Simulation summary

Formula, System, Functional, Remark, Shift in O 1s core ionisation energy (binding energy plus adsorbate-free surface work function) relative to oxygen attached to 2 H in H2O gas [eV], "O 1s binding-energy shift excluding final-state relaxation, with the pre-adsorption surface work function added (reference: O bonded to 2 H in gas-phase H2O) [eV]", "Final-state (FS) term of the O 1s CLS (ref. O bound to 2 H in H2O gas, adsorbate-free surface WF added) [eV]"
pristine copper (111) substrate, "O atom (in OH; bonded to H, and to 3 Cu of the surface) of the adsorbed product of the step H2O → OH* + H* (H2O dissociates at a bond to H), coverage = 1.14/nm2", r2SCAN ΔSCF on r2SCAN+rVV10 geometries, not checked against measurements; the product may have lower forms, -3.85, 1.14, -4.99